formula  space group  case  functional  remark  Fermi-surface average of vF [10⁵ m/s]
Ba2CoGa  R3m  +1% uniaxial strain along [11-20]  HSE06 hybrid DFT  doubtful  2.598